| crystal | space group | functional | volume [Å^3/atom] |
|---|---|---|---|
| HfSe | P4/nmm | r²SCAN | 20.3 |
| BiCuOS | P4/nmm | r²SCAN | 16.1 |